DFT results

an O vacancy in amorphous InGaZnO4 of low density (5.24 g/cm³) (mean over samples) was studied in HISS (remark: a learned potential made the glass; not checked against measurements), where its (+2/0) charge transition level below the conduction band minimum, between the most stable site of each charge state equals 0.27 eV.